Computed values

- hexagonal La2O3 [P-3m1], N on O's site next to a vacancy of O, charge 0, spin 1/2, on the O site with 6 La at a mean 2.73 Å and the O site with 4 La at a mean 2.39 Å, about Cs symmetry, nucleus: La with 6 O at 2.30 to 2.71 Å, 3.91 Å from the atom with the most spin, mean of 2 alike: r2SCAN on HSE06 geometries (remark: the isotropic part lacks core polarization) ¹³⁹La isotropic hyperfine coupling constant 156 MHz, b(¹³⁹La) (A∥ = a_iso + 2b) 23.6 MHz